## NbF3 (Pm-3m)
GGA-PBE results
V/N: 18 Å³/atom